non-crystalline SiO2 with 4.1 surface OH groups per square nanometer, reaction O-H* + MoO2Cl2 → O-MoO2Cl* + HCl at a full inhibitor layer of methanesulfonic acid (bound by MeSO3H + OH* → CH3SO3* + H2O; 3.4 per nm²), less one molecule per cell,, 1.45 nm² supercell
functional: r²SCAN+rVV10
remark: one patch of a glass that a learned potential made; the slab has a lower form
reacting H-Cl distance at the transition state: 1.39 Å
reacting Mo-O distance at the transition state: 2.02 Å
reacting O-H distance at the transition state: 1.40 Å
reacting Mo-Cl distance at the transition state: 2.83 Å

gas-phase reaction MoOI2 → MoOI + I
functional: rev-vdW-DF2//PBE0-D3(BJ)
remark: not checked against measurements
reaction enthalpy at 298 K: 314.3 kJ/mol

the reaction CH3CO* → CH3C* + O* on Ir(111)
functional: RPBE//rev-vdW-DF2
remark: not checked against measurements
reaction energy (each species adsorbed separately): -0.02 eV

Ti(CH3CH(CH3)O)2(NH) adsorbed on N/Ti-terminated TiN(100)
functional: rev-vdW-DF2
shortest bond from adsorbate Ti to surface N: 1.95 Å
shortest bond from adsorbate Ti to surface Ti: 2.75 Å
shortest bond from adsorbate O to surface Ti: 2.14 Å
shortest bond from adsorbate N to surface Ti: 2.16 Å
C-C bond length within the adsorbate: 1.52 Å
longest Ti-O bond length within the adsorbate: 1.95 Å